DFT results

Pt₂Ni₄Al₅Ga (space group Imm2), middle pair
functional: MS-PBEl
remark: doubtful: it includes the strain energy of another functional's geometry
interaction energy of the pair (negative for attraction): 0.218 eV

Ti₂Ir₂Co₂ZnIn (space group P-4m2)
functional: mBEEF
density of states within about 0.4 eV of the Fermi level: 0.373 states/eV per atom
spin polarisation near the Fermi level: 35.68 %
largest spin moment on one atom: 1.244 μB

ZrWGe (space group Pnma), (001) surface, 12.4 Å film
functional: vdW-DF3-opt1
calculated band gap: 0.00 eV

Ru₂PtGa₃ (space group P4/mmm), (110) facet, 8.6 Å film
functional: HSE06
remark: doubtful: it includes the strain energy of another functional's geometry
surface energy: 1.70 J/m2